Computed values

Zr4NiP (space group P4/mcc) was studied in hybrid DFT (HSE06), where its calculated E_gap equals 0.00 eV. Within DFT (PBEsol), Pb substituting for Al (next to 6 Al and 6 Co) in Co2Al5 (space group P63/mmc) (1 in 20) is found to have a density of states within about 0.4 eV of the Fermi energy of 0.315 states/eV per atom. Carbon on the selenium site (3-fold site) in Chevrel-phase Mo₃Se₄ (site fraction 1/16) was studied in DFT-LDA (remark: doubtful: it includes the strain energy of another functional's geometry), where its ΔE_sub equals 3.34 eV. Within DFT (r2SCAN), zirconium on the calcium site in infinite-layer CaCuO₂ (site fraction 1/8) is found to have a density of states within about 0.4 eV of the Fermi energy of 0.159 states/eV per atom. Within hybrid DFT (HSE06), a neutral native gallium interstitial in GaBPSb (space group P3m1, trigonal) (cell size N_atoms = 36) is found to have a calculated largest eigenvalue gap in the neighborhood of the Fermi level of 1.026 eV and a calculated energy gap between occupied and unoccupied states of 0.000 eV. Within AM05, Pd3AgCu2Au2In4 (space group P3m1) (remark: doubtful: it includes the strain energy of another functional's geometry) is found to have a mixing enthalpy with respect to P3m1 Pd₃AgCu₄In₄ and P3m1 Pd₃AgAu₄In₄ of -7.783 meV per atom. IrRhNiAl3 (space group P3m1) was studied in DFT-LDA, where its density of states within about 0.4 eV of the Fermi energy equals 0.499 states/eV per atom. Within DFT (r2SCAN), Zr₃Al₂ (space group P4₂/mnm, tetragonal) is found to have a density of states within about 0.4 eV of the Fermi energy of 0.949 states/eV per atom. Within HSE12s, Ti₂BiSb (space group P2₁, monoclinic) is found to have a density of states within about 0.4 eV of the Fermi energy of 0.461 states/eV per atom and a mixing enthalpy with respect to P213 TiBi and P213 TiSb of 6.700 meV per atom. In experiments on undoped SrTiO3 (Pm-3m), the band gap is 3.2 eV (bulk). Within hybrid DFT (HSE06), zinc on the titanium site in tausonite (SrTiO₃) (site fraction 1/8) (remark: doubtful: the moment doesn't fit the electron count, so bands are partly filled on this k-mesh) is found to have a calculated largest eigenvalue gap in the neighborhood of the Fermi level of 2.906 eV, a calculated energy gap between occupied and unoccupied states of 0.000 eV, a net μ_spin per cell of 0.749 Bohr magnetons and a largest local spin magnetic moment μ_spin of 0.070 Bohr magnetons. Within hybrid DFT (HSE06), Ba5SrTa2N6 (space group Amm2) is found to have an average bond length from Ba to its 4 closest atoms of 2.869 Å. Indium on the germanium site (site 2 of 3) in IrGe₄ (space group P3₁21, trigonal) (site fraction 1/24) was studied in PET-OMAD-S (machine-learned potential), where its ΔE_sub equals 0.48 eV. KAgF₃ (space group I4/mcm, tetragonal) was studied in DFT-LDA, where its calculated E_gap equals 0.00 eV. Within HSE12s, the (0001) surface of ZrTi2Ni9 (space group R-3m) (18.7 Å film) is found to have a WF of 4.74 eV. the Ti₅Co₄Cu (101) surface (space group P4/mmm, tetragonal) (t_film = 11.5 Å) was studied in DFT (PBEsol), where its density of states within about 0.2 eV of the Fermi energy equals 1.130 states/eV per atom, its near-EF spin polarization equals 2.32 % and its largest local spin magnetic moment μ_spin equals 0.781 Bohr magnetons. A 2D form of ordered Hf₀.₇₅Ti₀.₂₅Se₂ (space group P2/m, monoclinic) (1-layer slab) was studied in HSE06+D3, where its calculated E_gap equals 0.86 eV.